{"formula": "tetragonal CuV2Zn", "sg": "P4mm", "case": "with the lattice vectors of V2AuCu", "xc": "PBEsol", "resistivity from phonons at 300 K (in the basal plane) [μΩ cm]": 31.26, "resistivity from phonons at 300 K (along c) [μΩ cm]": 105.9, "electron-phonon coupling constant λ": 0.884, "electrons' mean free path at 300 K [nm]": 2.053}
{"formula": "hexagonal AgAl2Cu", "sg": "P6_3mc", "xc": "MACE-MPA-0 (machine-learned potential)", "bulk modulus [GPa]": 91}
{"formula": "orthorhombic BaCaO4Sn", "sg": "Cmcm", "xc": "r²SCAN", "remark": "doubtful", "hole mass (harmonic mean over directions) [m_e]": 1.601}
{"formula": "stannite-type CuInMn2Se4", "sg": "I-42m", "case": "-2.25% biaxial strain in (001), no Poisson relaxation", "xc": "PBEsol", "lowest optical phonon at the zone centre (negative if imaginary) [cm⁻¹]": 44.65}
{"formula": "cubic BaO3Zr", "sg": "Pm-3m", "case": "-2% uniaxial strain parallel to [001]", "xc": "HSE06", "theoretical band gap [eV]": 4.60, "experiment": "unstrained BaO3Zr (cubic perovskite, Pm-3m): band gap = 5.3 eV"}
{"formula": "CdZn4S5", "sg": "R3m", "xc": "Stillinger-Weber (force field)", "volume [Å³/atom]": 20.7}
{"formula": "NbTa2W3", "sg": "P2/m", "xc": "AM05", "remark": "doubtful: it includes the strain energy of another functional's geometry", "formation energy [eV/atom]": -0.04}
{"formula": "orthorhombic CdHg2S3TeZn", "sg": "Amm2", "case": "under +4.5% shear between [010] and [001]", "xc": "PET-MAD-S 1.6 (machine-learned potential)", "remark": "without LO-TO splitting", "highest zone-center phonon frequency [cm-1]": 286}